Calculations on MgHg$_{2}$Zn$_{3}$Se$_{6}$ in P31m, #157 with PET-OMat-S+D3(BJ) (machine-learned potential) yield an E$_{form}$ of -0.6 eV per atom.

Calculations on Al$_{2}$NP in P3m1, #156 (-2% equibiaxial strain in (0001)) with AM05 yield a lowest optical-branch frequency at the BZ center (negative for an imaginary mode) of 144.5 cm-1.

With PBE+D3(BJ), we obtain for Mg$_{2}$CaHgO$_{4}$ in R3m, #160 (under 5 GPa pressure) a cell parameter a of 3.152 Å, a cell length c of 31.55 Å, a density ρ of 6.481 g/cm3, a mean nearest-neighbour (NN) spacing of 2.203 Å, a min. O–1NN distance of 2.107 Å and a first-shell O bond distance (max.) of 2.405 Å.

With r2SCAN+D3(BJ), we obtain for NaHgP in P6$_{3}$mc, #186 a V/N of 25 Å3/atom.

Calculations on Cs$_{2}$BaV$_{4}$O$_{12}$ in P4/mmm, #123 with PBEsol yield a V/N of 19 Å3/atom.

With PET-MAD-S 1.6 (machine-learned potential), we obtain for an isolated sheet of BN (uniaxial strain ε$_{xx}$ = -2.4%, x ∥ shortest lattice vector) a lowest optical-branch frequency at the BZ center (negative for an imaginary mode) of 694.0 cm-1.

Calculations on GeSc$_{2}$Se$_{2}$Te$_{2}$ in I$\bar{4}$m2, #119 with PBEsol (remark: doubtful: the gap is so narrow that the bands may be inverted) yield an effective mass of electrons of 0.44 m_e.

With GW (G0W0 from PBE), we obtain for MgTe in P6$_{4}$22, #181 a calculated E$_{g}$ of 2.6 eV. When MgTe (phase not stated) is measured, the band gap is 3.5 eV (approximate value).

With r2SCANh, we obtain for 4H-ZnS (-0.75% equibiaxial strain in (0001)) a calculated direct band gap of 3.541 eV. When unstrained ZnS (4H, P63mc) is measured, the band gap is 3.85 eV.

Calculations on LiTiO$_{2}$ in R3m, #160 with LDA (remark: doubtful: it includes the strain energy of another functional's geometry) yield an E$_{form}$ of -2.9 eV per atom.

With r2SCAN, we obtain for In$_{2}$PAs in P$\bar{4}$m2, #115 a V/N of 27 Å3/atom.

With LDA, we obtain for YNbO$_{4}$ in P$\bar{4}$m2, #115 a harmonic average of the effective mass of holes over crystal directions of 1.388 m_e.